First-principles data

ScZr2Ga2 [P4/mbm] | r2SCAN | elastic constant (C11) 178 GPa | elastic constant (C12) 61.3 GPa | elastic constant (C13) 81.1 GPa | elastic constant (C33) 152 GPa | elastic constant (C44) 94.7 GPa | elastic constant (C66) 75.4 GPa
Y$_{2}$BiAs (yttrium bismuth arsenide) [P6$_{3}$/mmc, no. 194] | r²SCAN+rVV10 | calculated band gap with spin-orbit coupling 0.00 eV
CrSO$_{4}$·5H$_{2}$O [P$\bar{1}$, no. 2] | r²SCAN+U+rVV10 | mean Bader basin volume (Cr) 10.7 Å³ | mean Bader basin volume (H) 1.7 Å³ | mean Bader basin volume (S) 3.6 Å³ | mean Bader basin volume (O) 16.6 Å³
CeBi₂O₄Cl [P4/mmm, No. 123] | HSE06 | calculated band gap 0.00 eV
Y2AuSi3 [Fmmm] | r2SCAN | reflectance (450 nm) 47 % | reflectance (550 nm) 52 % | reflectance (633 nm) 52 % | reflectance (650 nm) 52 %
Mn$_{3}$FeNb$_{8}$O$_{24}$ (manganese iron niobium oxide) [P2, no. 3] | r²SCAN+U | net moment 0.03 μB per atom
SrCaMnS$_{3}$ (strontium calcium manganese sulfide) [Pnma, no. 62] | r²SCAN shifted to the HSE06 gap | onset of direct absorption at 1 per μm 3.32 eV | calculated onset above band gap 0.40 eV | onset of direct absorption at 10 per μm 3.74 eV | direct absorption at 589 nm 0.00 per μm | efficiency of an ideal solar cell 0.5 μm thick by direct absorption 1.9 %
cesium tetrathioantimonate (Cs$_{3}$SbS$_{4}$) [Pnma, no. 62], Mössbauer hyperfine parameters of 121Sb | r²SCAN+rVV10 | isomer shift against InSb (Sb) 3.01 mm/s | quadrupole coupling (Sb) 0.94 mm/s | field gradient Vzz (Sb) -2.15 ×10²¹ V/m² | field gradient's asymmetry (Sb) 0.77
ZnInVCl$_{6}$ (zinc indium vanadium chloride) [C2, no. 5] | r²SCAN+U+rVV10 | nearest neighbours (V–Cl) 2.36 Å | nearest neighbours (Zn–Cl) 2.43 Å | nearest neighbours (In–Cl) 3.07 Å
PuC$_{10}$O$_{2}$N$_{2}$H$_{10}$Cl$_{4}$ [P$\bar{1}$, no. 2] | r²SCAN+rVV10 | mean Bader charge (N) -1.35 e | mean Bader charge (H) 0.23 e | mean Bader charge (Pu) 2.59 e | mean Bader charge (C) 0.21 e | mean Bader charge (O) -0.78 e | mean Bader charge (Cl) -0.67 e
Nb$_{8}$Pt intermetallic [I4/mmm, no. 139] | r2SCAN | resistivity times mean free path along worst axis 11.3 ×10⁻¹⁶ Ω m²
Ni$_{12}$Al$_{3}$Ge (nickel aluminum germanide) [P4/mmm, no. 123] | r²SCAN + spin-orbit coupling | magnetic anisotropy constant 0.0093 MJ/m³ | magnetic anisotropy energy 0.0009 meV per magnetic atom | spin magnetisation 0.21 T
RaMnF6 [R-3m] | r²SCAN+U | magnetisation 0.30 T
Cs$_{2}$ReI$_{4}$Cl$_{2}$ [C2/m, no. 12] | r²SCAN+rVV10 | energy of formation -1.15 eV per atom
Ba$_{6}$Au$_{3}$O (barium gold oxide) [Cmc2$_{1}$, no. 36] | r2SCAN | volume 39.6 Å³ per atom
C$_{9}$H$_{14}$ClN$_{3}$O$_{3}$ [P2$_{1}$, no. 4] | r²SCAN+rVV10 | electron mass (along a) 2.7 m_e